| formula | symmetry | case | theory | surface energy per unit area [J m⁻²] |
|---|---|---|---|---|
| ordered La2Te1.5S1.5 (111) surface | Pmc21, orthorhombic | - | r²SCAN+rVV10 | 0.76 |
| NiZn3 | Cm | (111) surface, no spin | DFT-r2SCAN | 1.41 |